DFT results

1. hydroxylated m-HfO2(-111) slab carrying 2.3 terminal OH and 2.3 bridging OH groups per square nanometre, reaction O-HfCl3* + O → O-HfOCl2* + Cl (ligand's substitution by a radical; following O-H* + HfCl4 → O-HfCl3* + HCl; the grafted Hf is bonded to two O and one OH of the surface), 1.31 nm² surface cell: r2SCAN+rVV10 highest occupied level of the slab (before the step, relative to vacuum) -7.71 eV, lowest unoccupied level of the slab (before the step, relative to vacuum) -3.23 eV, highest occupied level of the slab (after the step, with any gaseous product gone, relative to vacuum) -7.68 eV, lowest unoccupied level of the slab (after the step, with any gaseous product gone, relative to vacuum) -6.43 eV
2. amorphous In-Ga oxide (In:Ga = 1:1), O atom (bonded to 1 In and 2 Ga; 3.08 Å from the defect) at an O vacancy (charge 0; the missing O was bonded to 2 In and 2 Ga; nearest metals Ga at 1.3 Å, In at 1.9 Å, In at 2.2 Å, Ga at 2.6 Å and Ga at 3.6 Å): r2SCAN (remark: not checked against measurements; a learned potential made the glass; with the core hole its sign may differ) initial-state O 1s binding-energy shift (relative to its element's mean in the defect-free film) 0.15 eV, initial-state O 1s binding-energy shift (relative to the same atom without the defect) -0.41 eV
3. antipolar orthorhombic (Pbca) ZrO2 with Al on 6.25% of the cation sites and compensating vacancies on 1.56% of the O sites, the dopants filling adjacent cation planes in turn normal to the polar phase's b axis, no applied stress or strain, modeled with a Zr30Al2O63 cell: HSE06 on r2SCAN+rVV10 geometries (remark: not checked against measurements) energy relative to the polar Pca21 phase 14.4 meV per formula unit
4. amorphous oxide of In and Zn in the atomic ratio 5:1, O atom (of a hydroxyl; neighbours Zn at 2.04 Å (which has 5 O), In at 2.23 Å (5 O), In at 2.36 Å (6 O); H at 0.992 Å; 0.99 Å from the defect) at interstitial H (charge +1; as a hydroxyl; nearest metals Zn at 2.4 Å, In at 2.6 Å, Zn at 2.7 Å, In at 2.7 Å and In at 2.8 Å), convolved with a 1 eV broadening function, energies calibrated on the observed peak of ZnO: r2SCAN with a full core hole (remark: such values missed their lab check; a learned potential made the glass) onset of the O K-edge absorption (where the cross-section reaches 0.25 Mb) 533.25 eV, centroid of the O K-edge absorption (over 528 to 548 eV) 539.39 eV, peak energy of the O K-edge absorption (the only peak) 538.7 eV
5. monoclinic InGaZnO4 (P2/m, #10), H_{i}–Va_{In} center, ordered cation arrangement, at the In site with 6 O nearest neighbours, mean distance 2.19 Å, net magnetization 1 μB in charge state -1 and 0 μB in charge state -2: r2SCAN mass-weighted displacement ΔQ between the charge states (-1/-2) 1.54 amu^½ Å, largest displacement of an atom between the charge states (-1/-2) 0.09 Å
6. Mn3 supported on trimethylsilylated α-cristobalite SiO2(101) with OSiMe3 and OH surface densities of 2.4 and 2.4 nm⁻², respectively, lowest-energy structure found, unreacted with the surface: r2SCAN+rVV10 (remark: this method missed its lab check; may include a change of the surface itself; an atom lies within the surface; rests on an intact structure that is metastable against reacting with the surface; its magnetic state differs between methods) binding energy per atom against free atoms (positive if bound) 0.96 eV
7. cubic BN (F-43m, #216), Va_{B}–C_{N} center, defect charge 0, total spin 1, approximate point group C3v: DD-PBE0 on HSE06 geometries net spin on all the B atoms -0.03 electrons, net spin on all the C atoms -0.08 electrons, net spin on all the N atoms 2.11 electrons
8. Ti(CH3)Cl3 + SiH2Cl2 → TiH(CH3)Cl2 + SiHCl3 (gas-phase ligand exchange): transition-state theory with Eckart tunneling on PW6B95-D3(BJ)//ωB97X-D3(BJ) (remark: not checked against measurements) log10 of the rate constant in cm³ molecule⁻¹ s⁻¹ (100 °C, high-pressure limit) -30.2, log10 of the rate constant in cm³ molecule⁻¹ s⁻¹ (200 °C, high-pressure limit) -27.0, log10 of the rate constant in cm³ molecule⁻¹ s⁻¹ (300 °C, high-pressure limit) -24.9, log10 of the rate constant in cm³ molecule⁻¹ s⁻¹ (400 °C, high-pressure limit) -23.4
9. 4H-SiC, S_{C}–B_{Si} center, lowest-energy structure taken separately for each charge: HSE06 (remark: not checked against measurements) lowest principal value of the elastic dipole (positive if it expands the crystal) (charge +1, Fermi level at the valence band top) -0.6 eV, middle principal value of the elastic dipole (positive if it expands the crystal) (charge +1, Fermi level at the valence band top) 3.4 eV, highest principal value of the elastic dipole (positive if it expands the crystal) (charge +1, Fermi level at the valence band top) 6.8 eV
10. rutile GeO2, point defect Co_{i}: r2SCAN with HSE06 band edges (remark: a lower state may be missing; an unsure finite-size correction) zero phonon line (electron capture at charge +3) 2.03 eV, relaxation energy (electron capture at charge +3) 1.17 eV, mean phonon energy (electron capture at charge +3) 72 meV, lower bound on the Huang Rhys factor (electron capture at charge +3) 16.3, classical barrier to nonradiative capture (electron capture at charge +3) 0.16 eV, emission width at 300 K (electron capture at charge +3) 0.73 eV
11. an N dangling bond (backed by two Ga and one Al) with O in place of the N near the interface of Si3N4 on the polar faces of Al0.25Ga0.75N, 1.1 Å into the Al0.25Ga0.75N from interface 2, the N face, (000-1), of Al0.25Ga0.75N against Si3N4: HSE06 (remark: one site in one model) net spin moment (charge state 0) 0.00 μB, length of the O atom's shortest bond, to Al (charge state 0) 1.826 Å, intrinsic atomic orbital (IAO) charge of the O atom (charge state 0) -0.79 e
12. amorphous Ga2O3, O atom (neighbours Ga at 1.84 Å (which has 4 O), Ga at 1.85 Å (4 O), Ga at 2.11 Å (6 O); 3.77 Å from the defect) at an O vacancy (charge +2; the missing O was bonded to 3 Ga; nearest metals Ga at 1.6 Å, Ga at 2.5 Å, Ga at 2.7 Å, Ga at 3.2 Å and Ga at 3.3 Å): r2SCAN ΔSCF (remark: not checked against measurements; a learned potential made the glass; without the cell's charged background, about 0.2 eV higher per unit of positive charge) core-level O 1s binding-energy shift (relative to its element's mean in the defect-free film) 0.08 eV
13. Ti(CH3)2Cl2 + Al(CH3)3 → Ti(CH3)3Cl + Al(CH3)2Cl (gas-phase ligand exchange): PBE0-D3(BJ)//ωB97X-D3(BJ) (remark: not checked against measurements; a lower saddle may exist) transition-state enthalpy at 298 K (relative to the separated reactants, singlet path, step 1 of 2) -28.9 kJ/mol
14. C on N's site with added H near the interface of Al2O3 on GaN(0001), in the GaN, 1.5 Å away from interface 1 with Al2O3, gallium face (0001): r2SCAN (remark: one site in one model; its depth differs with its charge; this method missed its lab check) O-H bond length (charge state 0) 0.972 Å, harmonic O-H stretch wavenumber (charge state 0) 3654 cm-1, anharmonic O-H stretch wavenumber (charge state 0) 3476 cm-1, harmonic O-D stretch wavenumber (charge state 0) 2660 cm-1, anharmonic O-D stretch wavenumber (charge state 0) 2565 cm-1
15. a 2-atom Re cluster on Si(111), with one CH3 on each top Si atom, lowest form found, unreacted with the surface: r2SCAN+rVV10 (remark: this method missed its lab check; rests on an intact structure that is metastable against reacting with the surface) binding energy per atom against isolated adatoms (positive if bound) 1.65 eV, energy to detach one atom as an isolated adatom 3.29 eV, energy per atom relative to the bulk metal 6.15 eV, binding energy per atom against free atoms (positive if bound) 1.81 eV
16. monoclinic ZrO2, N_{O}–Mg_{Zr} center, charge 0, at a 3-fold site of O, C1 symmetry, local vibrational mode: the only one, mainly a stretch of O-N: r2SCAN (remark: its lab check passed, but had no case like this) harmonic wavenumber 1044 cm-1, harmonic wavenumber (¹⁵N in place of ¹⁴N at the defect's N) 1024 cm-1, harmonic wavenumber (¹⁸O in place of ¹⁶O at an O 1.38 Å from the defect's N) 1018 cm-1
17. non-crystalline In–Ga–Zn oxide with [In]:[Ga]:[Zn] = 10:1:1, O atom (bonded to 4 In; 3.31 Å from the defect) at an O vacancy holding one H (charge +1; as H on metal; the missing O was bonded to 2 Ga and 1 Zn; nearest metals Ga at 1.8 Å, Zn at 1.9 Å, Ga at 2.8 Å, Ga at 3.2 Å and In at 3.5 Å): HSE06 on r2SCAN geometries (remark: such values missed their lab check; a learned potential made the glass) quadrupole coupling C_Q of ¹⁷O 2.07 MHz
18. single Ni dopant replacing a host atom 0.7 Å under the Mo(111) surface: RPBE on rescaled rev-vdW-DF2 geometries (remark: the same calculation in rev-vdW-DF2 missed its lab check on pure metals) substitution energy (Ni taken from ferromagnetic solid Ni, Mo returned to solid Mo) -0.06 eV, segregation energy (from the like site 5.2 Å deep, negative if this site is favored) -1.05 eV
19. near-interface As dangling bond back-bonded to one Al, one Ga and one In in Al2O3/As-terminated In0.5Ga0.5As(001), 1.0 Å into the In0.5Ga0.5As from interface 2, the lower As-terminated (001) face of In0.5Ga0.5As against Al2O3, total charge 0, reaction: As-H + HCl → As-Cl + H2: HSE06 (remark: one path at one site in one model; an end point may not be fully relaxed; the climb out of an intermediate well exceeds this barrier; more than one step, with one saddle converged; not checked against measurements) forward barrier 0.14 eV
20. reaction Ni(CH3C(O)CHC(CH2)O)(acac)* → Ni(acac)* + CH3C(O)CHC(CH2)O* on Al-terminated NiAl(100), acac: acetylacetonate: harmonic transition-state theory on r2SCAN+rVV10//rev-vdW-DF2 (remark: the same calculation in rev-vdW-DF2 missed its lab check on barriers; the barrier may be far too high, as the path may not begin at the reactant's lowest pose) log10 of the forward rate constant in s⁻¹ (200 °C) 4.5, log10 of the forward rate constant in s⁻¹ (300 °C) 6.2, log10 of the forward rate constant in s⁻¹ (400 °C) 7.3, log10 of the backward rate constant in s⁻¹ (300 °C, per site at unit coverages) -2.7
21. lone Al adatom on 3% biaxially compressed Rh(111): r2SCAN+rVV10 (remark: this method missed its lab check on metal adatoms; the slab's magnetism may be an artefact) adsorption energy from the free atom (negative if bound) -4.560 eV
22. Si0.5Ge0.5(100) 2×1 with a single F bonded to each dimer atom, etch step (*Ge)GeF3 + F(g) → *Ge• + GeF4(g) (F• breaking the last Ge-Ge back bond; once the site has reacted with 2 F2), surface unit cell of 1.22 nm²: HSE06-D3(BJ)//r2SCAN+rVV10 with a ωB97M-V cluster correction (remark: r2SCAN+rVV10 missed its lab check on barriers; no saddle was found; one random arrangement of the alloy; other bonds change too; semilocal DFT tends to lower or remove radicals' barriers) overall barrier (largest rise from any state to a later one, desorption included) 0.55 eV
23. cubic MgZn3Se4 (P-43m, #215), point defect Y_{Zn}, atomically ordered alloy: HSE06 (remark: this method missed its lab check) highest stable charge 1 e, lowest stable charge 0.00 e
24. single Bi atom adsorbed at an A-type, square-microfaceted step of Hf(0001): transition-state theory on PBEsol (remark: the same calculation in r2SCAN+rVV10 missed its lab check on barriers) rate per path of hopping along the step's foot (25 °C) 7.4e+07 s⁻¹, rate per path of hopping along the step's foot (100 °C) 5.1e+08 s⁻¹, rate per path of hopping along the step's foot (250 °C) 4.6e+09 s⁻¹, rate per path of hopping along the step's foot (400 °C) 1.6e+10 s⁻¹
25. [Fe(C5H7O2)(OH)(H2O)3](aq), octahedral, quintet, ligand bound by 2 carbonyl O; ligand, in any protonation state: acetylacetonate: B3LYP-D4/C-PCM with 12 explicit outer waters mean bond length from Fe to the ligand's carbonyl O 2.088 Å, mean bond length from Fe to hydroxide 2.007 Å, mean bond length from Fe to water 2.265 Å, number of hydrogen bonds donated to the outer waters 6, number of hydrogen bonds accepted from the outer waters 6
26. N vacancy near the interface of SiO2 on Si3N4, 3-coordinated site (all Si) in amorphous SiO2, 1.1 Å away from interface 1: HSE06 (remark: one site in one model; the defect moves or rebonds away from this site; its rebonding leaves an atom further out short of a bond) shortest distance across the vacancy, Si-Si (charge state 0) 2.93 Å
27. pristine Ru(0001) slab, band of the C-H stretch of CH3 bonded to C (the lower in wavenumber of 2 such; one mode per cell) at the reacting site after the step AlMe2(OiPr) → AlMe(OiPr)* + Me*, 1.0 nm² supercell: rev-vdW-DF2 (remark: such values missed their lab check in r2SCAN+rVV10; the product may have lower forms) harmonic wavenumber 2822 cm-1
28. reactant complex of the gas-phase ligand exchange Ni(acac)2 + SiCl4 → Ni(acac)Cl + SiCl3OC(CH3)(CHC(CH3)(O)), triplet; acac: acetylacetonate: ωB97X-D3(BJ) Si-O distance (bond that the reaction forms) 3.28 Å, Si-O Mayer bond order (bond that the reaction forms) 0.00
29. bcc Ta Σ5 (310)[001] symmetrical tilt grain boundary with F impurity, most favorable interstitial site, 1 solute per 1.04 nm² of boundary: r2SCAN (remark: this method missed its lab check) segregation energy from an interstitial site in bulk Ta (negative if bound) -1.05 eV
30. Ruddlesden–Popper (RP) compound Sr5Zr4O13, Cmc21 symmetry, no applied stress, a ≤ b in the frame of the ideal RP cell: r2SCAN+rVV10 (remark: this method missed its lab check) soft-mode frequency along a 141 cm-1, soft-mode frequency along b 141 cm-1, soft-mode frequency along c 259 cm-1, soft-mode share of the ionic permittivity along a 0.14, soft-mode share of the ionic permittivity along b 0.14, soft-mode share of the ionic permittivity along c 0.20
31. hydroxylated alpha-Al2O3 (0001) carrying 15.3 × 10¹⁴ bridging OH/cm², band of the bend of CH bonded to two C (mixed with the bend of CH bonded to two C and Hf; the 7th highest in wavenumber of 7 such; one mode per cell) at the reacting site after the step O-H* + Hf(MeCp)2Me(OMe) → O-Hf(MeCp)2(OMe)* + CH4, 1.4 nm² supercell: rev-vdW-DF2 (remark: such values missed their lab check in r2SCAN+rVV10; the product may have lower forms) harmonic wavenumber 736 cm-1
32. initially bare CoSi2(111), ending in a Si-Co-Si trilayer, after adsorbing 8.2 Cl per nm², 1.10 nm² cell: r2SCAN+rVV10 mean Bader charge (added Cl bonded to 1 Si) -0.74 e, mean Cl-Si bond length (added Cl bonded to 1 Si) 2.046 Å